Crystal; Case; Functional; Remark; Result
Ga2O3 (amorphous); "Ga atom (neighbours O at 1.80, 1.89, 1.90 and 1.91 Å; nearest metal Ga at 2.89 Å; 2.92 Å from the defect) at interstitial H (charge 0; as unbonded H; nearest metals Ga at 2.6 Å, Ga at 2.9 Å, Ga at 2.9 Å, Ga at 2.9 Å and Ga at 3.0 Å)"; HSE06 on r2SCAN geometries; "a learned potential made the glass; the structure isn't a minimum in HSE06; this method's Ga and In couplings were 30 to 70% too small in two measured radicals; the isotropic part lacks core polarization; this form is never the stable one in HSE06"; "isotropic ⁶⁹Ga hyperfine coupling -14.8 MHz; principal ⁶⁹Ga hyperfine value (smallest in size) -14.1 MHz; principal ⁶⁹Ga hyperfine value (middle in size) -15.0 MHz; principal ⁶⁹Ga hyperfine value (largest in size) -15.3 MHz"
amorphous Ga-Zn mixed oxide with a molar Ga-to-Zn ratio of 1:1; "Ga atom (neighbours O at 1.80, 1.84, 1.87 and 1.87 Å; nearest metal Zn at 2.93 Å; 4.58 Å from the defect) at an O vacancy (charge +1; the missing O was bonded to 2 Ga and 1 Zn; nearest metals Ga at 1.8 Å, Zn at 2.5 Å, Ga at 2.7 Å, Zn at 3.6 Å and Ga at 3.7 Å)"; r²SCAN; "not checked against measurements; a learned potential made the glass; this method's Ga and In couplings were 30 to 70% too small in two measured radicals; the isotropic part lacks core polarization; this form is never the stable one in HSE06"; "isotropic ⁶⁹Ga hyperfine coupling 70.9 MHz; principal ⁶⁹Ga hyperfine value (smallest in size) 67.8 MHz; principal ⁶⁹Ga hyperfine value (middle in size) 68.0 MHz; principal ⁶⁹Ga hyperfine value (largest in size) 77.1 MHz"
amorphous InGaZnO4 of low density (5.24 g/cm³); "metal with the most spin at an O vacancy holding one H (charge 0; with one electron trapped on metals)"; r²SCAN; "not checked against measurements; a learned potential made the glass; this method's Ga and In couplings were 30 to 70% too small in two measured radicals; the isotropic part lacks core polarization; such forms are almost never the stable ones; most sites may ionize in a larger cell; some sites aren't minima in HSE06"; "isotropic ⁶⁹Ga hyperfine coupling (mean over 5 sites where that is Ga) 1835 MHz; isotropic ⁶⁹Ga hyperfine coupling (lowest of 5 sites where that is Ga) 832 MHz; isotropic ⁶⁹Ga hyperfine coupling (highest of 5 sites where that is Ga) 3969 MHz; scatter (1σ) of the isotropic ⁶⁹Ga hyperfine coupling (over 5 sites where that is Ga) 1256 MHz"
amorphous Ga-Zn mixed oxide with a molar Ga-to-Zn ratio of 5:1; "Ga atom (neighbours O at 1.81, 1.82, 1.83 and 1.92 Å; nearest metal Ga at 2.87 Å; 3.07 Å from the defect) at an O vacancy (charge +1; the missing O was bonded to 2 Ga and 1 Zn; nearest metals Ga at 1.9 Å, Ga at 1.9 Å, Zn at 2.6 Å, Ga at 3.1 Å and Ga at 3.3 Å)"; LAK on r2SCAN geometries; "not checked against measurements; a learned potential made the glass; the isotropic part lacks core polarization; this form is never the stable one in HSE06"; "isotropic ⁶⁹Ga hyperfine coupling -35.5 MHz; principal ⁶⁹Ga hyperfine value (smallest in size) -34.5 MHz; principal ⁶⁹Ga hyperfine value (middle in size) -35.2 MHz; principal ⁶⁹Ga hyperfine value (largest in size) -36.7 MHz"